BaSn2V2O8 (barium tin vanadium oxide) (No. 166) / r²SCAN / total magnetic moment per atom 0.00 Bohr magnetons per atom
CsNaLi3Cl5 (cesium sodium lithium chloride) (No. 26) / r²SCAN / total magnetic moment per atom 0.00 Bohr magnetons per atom
YCo2B2 (yttrium cobalt boride) (No. 139) / r2SCAN+rVV10 / total magnetic moment per atom 0.00 Bohr magnetons per atom
Ti2NbO2N3 (No. 63) / GGA-PBEsol / total magnetic moment per atom 0.00 Bohr magnetons per atom